Simulation summary

Within DFT (r2SCAN), an O atom (bonded to 2 In and 1 Ga; 2.95 Å from the defect) at interstitial H (charge -1; as H on metal; nearest metals Ga at 1.7 Å, Zn at 1.7 Å, In at 3.0 Å, Ga at 3.0 Å and In at 3.2 Å) in a-In–Ga–Zn–O with cation ratio In:Ga:Zn = 2:2:1 (remark: such values missed their lab check; a learned potential made the glass; usually not the lowest form at this charge; includes a lasting rearrangement of the glass) is found to have a C_Q (e²qQ/h) of ¹⁷O of 5.19 MHz and an asymmetry parameter η of the electric field gradient tensor of 0.59.
Within hybrid DFT (HSE06), self-trapped holes (a peroxide at charge +2) in amorphous In-Ga-Zn oxide (In:Ga:Zn = 2:1:3) (on atoms within a few Å of an O site at the top of the valence band, originally bonded to Zn at 1.93 Å, In at 2.04 Å, In at 2.07 Å, Fermi level at the conduction band minimum, against the perfect film) (remark: a learned potential made the glass; not checked against measurements, and a related check on crystals missed; a single hole may be bound too weakly; one site in one model) is found to have a formation energy in charge state +1 of 1.60 eV.
Within optB88-vdW//rev-vdW-DF2, the dissociation of adsorbed NH into adsorbed H and N on Al/Rh-terminated RhAl(110) (remark: not checked against measurements) is found to have a Δ$_{r}$E for separately adsorbed species of 0.65 eV.
The etch reaction MgCl2(s) + HNMe2(g) → MgCl(NMe2)(g) + HCl(g) of periodic bulk crystal of MgCl$_{2}$ [R-3m] was studied in rev-vdW-DF2//r2SCAN+rVV10 (remark: only r2SCAN+rVV10 has a lab check's verdict), where its ΔE$_{overall}$ per atom removed equals 3.93 eV.
The etch step (*Si)SiH3 + *Si-H → *Si-*Si + SiH4(g), where the two that stay were already bonded before the step (SiH4 leaving, with a neighbour's H; once the site has reacted with 2 H2) on (2×1)-reconstructed Si(100) carrying one H on every dimer atom (1.18 nm² cell) was studied in HSE06-D3(BJ)//r2SCAN+rVV10 with a ωB97M-V cluster correction (remark: r2SCAN+rVV10 missed its lab check on barriers; a lower path may exist), where its activation barrier equals 2.10 eV and its backward barrier from the adsorbed product state equals 0.40 eV.
A Cl atom (bonded to 3 Mo of the surface; one of 2 alike) of reacted TaCl5 (split into Cl3Ta (on Mo) and 2 × Cl (on Mo)) on bare Mo(110) (coverage 0.89 per nm²) was studied in RPBE ΔSCF on r2SCAN+rVV10 geometries (remark: not checked against measurements; other products may be lower), where its Cl 2p3/2 binding energy plus the adsorbate-free surface's work function, minus the mean 2p3/2 binding energy of the inequivalent Cl atoms bonded to Ta in gaseous TaCl$_{5}$ equals -1.95 eV.
the splitting of adsorbed SiH$_{3}$CH$_{3}$ into adsorbed SiH$_{2}$CH$_{3}$ and one hydrogen adatom on the silicon-terminated (210) face of TiSi (axis lengths b < c < a) was studied in r2SCAN+rVV10//rev-vdW-DF2 (remark: the same calculation in rev-vdW-DF2 missed its lab check), where its activation energy (E$_{a}$) relative to the adsorbed reactant state equals 0.31 eV and its TS energy vs. gas-phase reactant equals -0.92 eV.
Within DFT (r2SCAN), H trapped at a vacancy of O in RuO2 [P42/mnm] (H next to 3 Ru and 1 O) (remark: run without spin, though r2SCAN would give the crystal moments) is found to have an energy quantum of the softest of the three localised hydrogen vibrations with the host held fixed of 89 meV, an energy quantum of the second-highest of the three localised hydrogen vibrations with the host held fixed of 118 meV and a vibrational quantum hν of H in a rigid host (stiffest of three modes) of 158 meV.
Within rev-vdW-DF2//r2SCAN+rVV10, HF adsorbate on non-crystalline Al$_{2}$O$_{3}$ with an areal density of 7.2 OH groups per nm² (coverage 0.90 per nm², intact) (remark: not checked against measurements; one small patch, and a learned potential made the glass; the surface is metastable, as it has a lower form; at best metastable, as a reacted form is lower in r2SCAN+rVV10) is found to have an E$_{slab}$+ads − E$_{slab}$ − E$_{ads}$,free of -0.89 eV.
O trapped at a vacancy of Al in ScAl [Pm-3m] (O next to 1 Al and 4 Sc) was studied in DFT (r2SCAN), where its energy quantum of the softest of the three localised oxygen vibrations with the host held fixed equals 48 meV, its energy quantum of the second-highest of the three localised oxygen vibrations with the host held fixed equals 48 meV and its vibrational quantum hν of O in a rigid host (stiffest of three modes) equals 61 meV.
Within DFT (r2SCAN), an In atom (neighbours O at 2.06, 2.12, 2.17, 2.20 and 2.25 Å; nearest metal Zn at 3.04 Å; 2.66 Å from the defect) at interstitial H (charge +1; as a hydroxyl; nearest metals Zn at 2.4 Å, In at 2.7 Å, In at 2.7 Å, In at 2.7 Å and Ga at 3.4 Å) in a-In–Ga–Zn–O with cation ratio In:Ga:Zn = 3:1:2 (remark: such values missed their lab check, which had only other elements; a learned potential made the glass) is found to have a C_Q(¹¹⁵In) of -299 MHz and an asymmetry parameter η of the electric field gradient tensor of 0.75.
the dissociative attachment process e + RhCl(PF₃) → Cl + Rh(PF₃)⁻ in the gas phase was studied in r2SCAN-D4//ωB97X-D3(BJ) (remark: not checked against measurements; a ground state's spin is unsure), where its 0 K thermochemical limit for the reaction equals 1.91 eV.
Within RPBE//r2SCAN+rVV10, the etch step *RuCl2 + *Cl → RuCl3(g) (the Ru is an adatom, and takes Cl from the terrace) on Ru(0001) with a terrace Cl coverage of 4.0 nm⁻² (1.01 nm² cell) (remark: not checked against measurements; a structure isn't fully relaxed) is found to have a ΔE$_{reaction}$ (product adsorbed, most stable form found) of 1.01 eV.
Within ωB97M-V//ωB97X-D3(BJ), the gas-phase dissociative electron attachment e⁻ + C7F8 → C7F7 (SMILES F[C](F)c1c(F)c(F)c(F)c(F)c1F) + F⁻ (parent molecule: octafluorotoluene) (remark: not checked against measurements) is found to have a 0 K thermochemical limit for the reaction of 1.71 eV.
monoclinic HfO$_{2}$ (P21/c) alloyed with Sn at 6.25% of the metal sites (clamped to the polar phase's (001) plane at +2% biaxial strain, in its own lowest orientation, one quasi-random Hf30Sn2O64 cell) was studied in DFT (r2SCAN) (remark: not checked against measurements), where its mean static relative permittivity at constant strain equals 17.8, its static permittivity normal to the film at fixed strain, with its long axis in the film's plane and its twofold axis in the film's plane equals 20.4, its orientationally averaged ε$_{∞}$ equals 4.53, its smallest principal value of ε$_{r}$^S (static) equals 14.7, its intermediate principal clamped static permittivity ε^S equals 18.1 and its highest principal static k value at fixed strain equals 20.5.
Within HSE06 + Boltzmann transport with a constant mean free path, PtPb$_{4}$ [P4/nbm] (r2SCAN structure) (remark: the same calculation in r2SCAN missed its lab check; the mean Hall coefficient's sign depends on the scattering that is assumed) is found to have a weak-field ordinary Hall coefficient at 295 K with the magnetic field along the a axis of -2.50 ×10⁻¹⁰ m³/C, a low-field ordinary Hall coefficient R$_{H}$ at 295 K for B ∥ c of -4.67 ×10⁻¹⁰ m³/C and an ordinary Hall coefficient R$_{0}$ in the weak-field limit at 295 K, averaged over directions (negative for electron-like carriers) of -3.22 ×10⁻¹⁰ m³/C.